Calculated properties

HfNiSi3 (space group Cmmm), (100) surface, 7.7 Å film | r2SCAN | surface energy 1.47 J/m2
MnZnCr3AlSe8 (space group No. 160) | MACE-MPA-0 (machine-learned potential) | shear modulus (Hill average) 26.38 GPa | Young's modulus (Hill average) 69.81 GPa | highest zone-centre vibration of the computed cell 301.5 cm⁻¹ | energy of mixing from Mn2Cr3AlSe8 and Zn2Cr3AlSe8 in the R-3m structure 4.519 meV/atom | Poisson's ratio (Hill average) 0.323 | longitudinal speed of sound in a polycrystal 4.429 km/s
Hf2ZrNi(110) surface (space group No. 123), 6.7 Å slab | r2SCAN | work function 3.84 eV
BaZn2Sb2 (space group No. 164) | r2SCAN+D3(BJ)-ATM | energy of formation -0.62 eV/atom
Ti2CrCN2 (space group No. 71), neutral Cr_Ti center, 30 atoms/cell | HSE06 | density of states within about 0.4 eV of the Fermi level 0.158 states/eV per atom | spin polarisation near the Fermi level -46.78 % | net spin moment of the cell 14.05 μB | largest spin moment on one atom 2.486 μB
MnCoCdSi (space group No. 99) | MACE-MPA-0 (machine-learned potential) | volume 13.7 Å³/atom
KHfO3 (space group C2/c) | PBEsol | energy of formation -2.54 eV/atom
TiMo7N8 (space group P-6m2) | PBEsol | energy of formation -0.74 eV/atom
BaV2O6 (space group C2/m), (010) surface, 3.7 Å film | PET-OMAD-S (machine-learned potential) | surface energy 0.28 J/m2
tetragonal SrHfO3 (space group I4/mcm), C substituting for O (6-fold site), 1 in 18 | PBEsol | net spin moment of the cell 2 μB | largest spin moment on one atom 1.060 μB
NbMoS3Se (space group No. 6), 2D sheet, layer count 2 | rVV10 | density of states within about 0.2 eV of the Fermi level 0.628 states/eV per atom
InAl2NAs2 (space group I-4m2), neutral N vacancy, 30-atom cell | HSE06 (remark: doubtful) | net spin moment of the cell 0.250 μB | largest spin moment on one atom 0.011 μB
LiH3O2 (space group No. 12) | HSE06+D3 | theoretical band gap 6.85 eV
Sr2Cu2HfSe5(010) surface (space group No. 12), 8.0 Å slab | r2SCAN | electron affinity 2.98 eV
BaAl2S4(100) surface (space group No. 125), 3.8 Å slab | HSE06+BSE | binding energy of the lowest direct exciton 1.600 eV | energy of the lowest bright exciton 2.960 eV
Sc15RuN16 (space group Im-3m) | HSE06 | largest spin moment on one atom 0.757 μB